Computed values

HSE06 hybrid DFT run on SrCa₂O₃ [P3̄m1, no. 164], (101̄2) facet, top layer SrCa₂O₃, then SrCa₂O₃, from the bulk band edges finished: electron affinity χ = -0.2 eV